Calculated properties

AlGeHf (space group No. 63) was studied in SOGGA, where its energy of formation equals -0.53 eV per atom. Within RPA@r2SCAN, Te₂Tl (space group No. 12) (remark: doubtful: it includes the strain energy of another functional's geometry) is found to have an energy of formation of -0.05 eV per atom. Within r2SCAN, TbPtC2 (space group Amm2) (-1% uniaxial strain along [100]) (remark: doubtful: the cells may be in different spin or electronic states, so their differences needn't come from the stated change) is found to have a density of states within about 0.2 eV of the Fermi level of 0.723 states/eV per atom, a mean Fermi velocity of 1.497 10⁵ m/s, a spin polarisation near the Fermi level of -73.72 % and a largest spin moment on one atom of 5.719 μB. Fe3Al5 (space group P4/mmm) was studied in PET-OMat-S (machine-learned potential), where its volume equals 12.5 Å³ per atom. Al₃B₂Sb₅ (space group No. 119) (under biaxial strain of -4.5% in the (001) plane, other dimensions fixed) was studied in r2SCAN, where its mean in-plane stress, positive in tension equals -8.539 GPa. ordered CdSe₀.₂Te₀.₈ (space group No. 82) was studied in MACE-MPA-0 (machine-learned potential), where its volume equals 35.3 Å³ per atom. Co5Pd (space group P-3m1) was studied in BLYP, where its theoretical band gap equals 0.00 eV. AsScTe (space group No. 129) was studied in SCAN+rVV10, where its energy of formation equals -1.09 eV per atom. Within PET-OMAD-S (machine-learned potential), La4ZnAg2Ga (space group R3m) (R3m order with 75% unlike pairs) is found to have a highest zone-centre vibration of the computed cell of 127.4 cm⁻¹ and an energy relative to the R-3m order with 100% unlike pairs of -5.484 meV/atom. Within rev-vdW-DF2, Mo2S2SeTe (space group P3m1) (-3% biaxial strain in the (0001) plane) is found to have a lowest optical phonon at the zone centre (negative if imaginary) of 30.88 cm⁻¹. Within PBEsol, BaCF (space group No. 12) (+4.5% shear deformation between [100] and [010]) is found to have an energy relative to the unstrained cell of 2.931 meV/atom and a shear stress of 0.966 GPa. Within PET-OMat-S (machine-learned potential), NiPt₂Si₃Ti₃ (space group No. 156) is found to have an elastic constant C44 of 70.43 GPa, a Poisson's ratio (Hill average) of 0.296, a longitudinal speed of sound in a polycrystal of 5.806 km/s, a transverse speed of sound in a polycrystal of 3.127 km/s and an elastic Debye temperature of 410.5 K.